Computed values

Task: estimate the WC result for Ca₆Ni₃Pd₂Rh in Immm (remark: doubtful: it includes the strain energy of another functional's geometry).
Answer: alloy formation enthalpy from the Fm-3m parent compounds Ca₂NiPd and Ca₂NiRh 2.988 meV per atom